DFT results

Crystal	Symmetry	Theory	Remark	net magnetization [μB per atom]
B2 AlIr	Pm-3m, cubic	r2SCAN+rVV10	-	0.00
BaCu2S2	I4/mmm	r2SCAN+rVV10	-	0.00
Co4Pt	I4/m, tetragonal	r2SCAN	-	1.61
Sb3SiZr5	P6_3/mcm, hexagonal	r2SCAN+rVV10	-	0.00
LiNi6Si4	P-6m2	r2SCAN	-	0.00
Ir3MoTi4	I4/mmm, tetragonal	r2SCAN	-	0.00
CoPt3Si8	Pm-3m	LDA	-	0.00
chalcostibite CuS2Sb	-	r2SCAN+D4	-	0.00
calcium ferrite-type NaO4Rh2	-	r2SCAN	the magnetic order is undecided	0.14
CrMgO4	C2/m, monoclinic	r2SCAN	-	0.00
AgGaSe3Zn	C222_1, orthorhombic	r2SCAN+rVV10	-	0.00
Na3O6Sr2Ta	Fddd, orthorhombic	r2SCAN	-	0.00
stannite-type CuInS4Zn2	-	r2SCAN	-	0.00
Pr2Mn3Cu9Sb7	P-6	r2SCAN	4f moments left out; the magnetic order is undecided	0.23
GaGeO2	R-3m, rhombohedral	r2SCAN	-	0.00
AgCrS2	R3m	r2SCAN	-	0.00
Ge2Te3	P-31m	r2SCAN+rVV10	-	0.00
BaO11V6	Cmcm, orthorhombic	r2SCAN+U	-	0.56
AlSb3O6	Cmc21	r2SCAN	-	0.00
CuInTh	F-43m, cubic	PBEsol	-	0.00
Mn5Al2Ge	I4/mmm	r2SCAN	-	0.00
In6O12Re	R-3, rhombohedral	r2SCAN	the magnetic order is undecided	0.05
Cl32Li24Mn3Pb	I4/mmm, tetragonal	r2SCAN+U	the magnetic order is undecided	0.08
LaS6Sb3	P2_1/m, monoclinic	r2SCAN	-	0.00
Ca2Sn3O8	C2/m	HSE06	-	0.00
Bi4MnO18Si5	Pm, monoclinic	HSE06	the magnetic order is undecided	0.11
BaGaZn	P-6m2, hexagonal	r2SCAN+rVV10	the magnetic order is undecided	0.08
wurtzite-derived N3PZn2	-	r2SCAN+rVV10	-	0.00
CdGaSSb	Pca2_1, orthorhombic	r2SCAN+rVV10	-	0.00
Ba16Ti7GeSe32	Cm	HSEsol	-	0.00
LaMnOSb	P4/nmm, tetragonal	r2SCAN+rVV10	-	0.00
AgGaIn4Se8	P-42m, tetragonal	r2SCAN+rVV10	-	0.00